Simulation summary

When the reaction MoOF4 → MoOF3* + F* at a full inhibitor layer of acetylacetone (enol) (bound by Hacac → C5H7O2* + ½ H2; 3.3 per nm²) on clean molybdenum (110) surface (1.54 nm² supercell, gas pressure 10 Pa) is calculated with transition-state theory on optB88-vdW//r2SCAN+rVV10 (remark: not checked against measurements; each molecule is taken to wait as the bound ion; from a constrained structure, not a true saddle; other bonds change too; the adsorbed precursor is ionized, so this holds only at about one per cell; the top may be a constrained point on the way into the layer; with estimated vibrations), the Arrhenius activation energy E_a with the adsorbed state as initial state, T = 400 °C is 1.87 eV, the log10 of the forward rate constant from the adsorbed state (s⁻¹) at 400 °C is -1.7 and the log10 of the one-way (forward) rate per site in s⁻¹ at 400 °C, with no reverse reaction is -5.0. We ran r2SCAN on PBEsol geometries on germanium atoms randomly occupying silicon lattice sites in CoSi (cobalt monosilicide) (P2₁3) (defect-to-lattice-site ratio 12.0:100, corresponding to 24% of the silicon positions) and found that its g(E_F), electronic density of states per atom at the Fermi level is 0.18 states/(eV atom).